Simulation summary

orthorhombic InScSr2Se5 [Cmc21]; r²SCAN+rVV10; closest In–Se contact distance 2.50 angstrom; closest Sc–Se contact distance 2.61 angstrom; closest Sr–Se contact distance 3.09 angstrom
rhombohedral UPbSr2S6 [R3]; r²SCAN+rVV10; closest U–S contact distance 2.55 angstrom; closest Pb–S contact distance 2.82 angstrom; closest Sr–S contact distance 2.93 angstrom
cubic gadolinium hexaboride (GdB6) [Pm-3m]; DFT (r2SCAN); shortest B–B bond length 1.63 angstrom; closest Gd–B contact distance 3.01 angstrom
Ba4Zn5Al [I4mm]; DFT (r2SCAN); closest Zn–Al contact distance 2.60 angstrom; shortest Zn–Zn bond length 2.61 angstrom; closest Ba–Zn contact distance 3.26 angstrom
Li4Fe2Cr3Ti3O16 [P1]; r²SCAN+U; closest Li–O contact distance 1.75 angstrom; closest Cr–O contact distance 1.86 angstrom; closest Ti–O contact distance 1.88 angstrom; closest Fe–O contact distance 1.97 angstrom
hexagonal CuPdLa [P-6m2]; DFT (r2SCAN); closest Pd–Cu contact distance 2.53 angstrom; closest La–Pd contact distance 3.19 angstrom
monoclinic C7H16NPSi [P21/m]; r²SCAN+rVV10; closest H–C contact distance 1.09 angstrom; closest N–C contact distance 1.30 angstrom; closest C–P contact distance 1.57 angstrom; closest N–Si contact distance 1.79 angstrom
tetragonal InTaTi2 [P4/mmm]; DFT (r2SCAN); closest Ti–Ta contact distance 2.81 angstrom; closest Ti–In contact distance 2.96 angstrom
ScRhGa2 [Cmcm]; DFT (r2SCAN); closest Rh–Ga contact distance 2.53 angstrom; closest Sc–Rh contact distance 2.73 angstrom
orthorhombic GaMg4Ba [Pmma]; DFT (r2SCAN); closest Mg–Ga contact distance 2.71 angstrom; closest Ba–Ga contact distance 3.38 angstrom
monoclinic Sn5MnCl12 [C2/m]; r²SCAN+U+rVV10; closest Mn–Cl contact distance 2.57 angstrom; closest Sn–Cl contact distance 2.81 angstrom
monoclinic In3Ag2Ba2 [C2/m]; DFT (r2SCAN); closest Ag–In contact distance 2.84 angstrom; closest Ba–Ag contact distance 3.44 angstrom
orthorhombic InMnPd2 [Pmmm]; DFT (r2SCAN); closest Pd–Mn contact distance 2.73 angstrom; closest Pd–In contact distance 2.82 angstrom
cubic NpPbF6 [Fm-3m]; r²SCAN+U; closest Np–F contact distance 2.17 angstrom; closest Pb–F contact distance 2.45 angstrom
triclinic C15H10N4O2 [P-1]; r²SCAN+rVV10; closest C–H contact distance 1.08 angstrom; closest C–O contact distance 1.21 angstrom; shortest N–N bond length 1.29 angstrom; closest C–N contact distance 1.36 angstrom; shortest C–C bond length 1.38 angstrom
La5P4F [I4]; r²SCAN+rVV10; closest La–F contact distance 2.49 angstrom; closest La–P contact distance 2.92 angstrom
tetragonal Al4Zn3Ba2Ge [P-4m2]; DFT (r2SCAN); closest Al–Ge contact distance 2.65 angstrom; closest Zn–Al contact distance 2.65 angstrom; closest Ba–Al contact distance 3.43 angstrom
Ca2Ag2US6 [C2/m]; r²SCAN+rVV10; closest Ag–S contact distance 2.48 angstrom; closest U–S contact distance 2.56 angstrom; closest Ca–S contact distance 2.80 angstrom
monoclinic Y4PNS2 [P2/m]; DFT (r2SCAN); closest Y–N contact distance 2.52 angstrom; closest Y–P contact distance 2.69 angstrom; closest Y–S contact distance 2.75 angstrom
monoclinic HoSrLiSe3 [C2/m]; r²SCAN+rVV10; closest Li–Se contact distance 2.59 angstrom; closest Ho–Se contact distance 2.81 angstrom; closest Sr–Se contact distance 3.07 angstrom
tetragonal FeTiGe2 [P4/nmm]; DFT (r2SCAN); closest Fe–Ge contact distance 2.50 angstrom; shortest Ge–Ge bond length 2.57 angstrom; closest Ti–Ge contact distance 2.68 angstrom
triclinic C13H22O [P-1]; r²SCAN+rVV10; closest C–H contact distance 1.09 angstrom; closest C–O contact distance 1.22 angstrom; shortest C–C bond length 1.44 angstrom
CaPd2Bi [Fm-3m]; DFT (r2SCAN); closest Ca–Pd contact distance 2.98 angstrom; closest Pd–Bi contact distance 2.98 angstrom
orthorhombic Au2Cs2GeS4 [Fddd]; r²SCAN+rVV10; closest Ge–S contact distance 2.25 angstrom; closest Au–S contact distance 2.31 angstrom; closest Cs–S contact distance 3.50 angstrom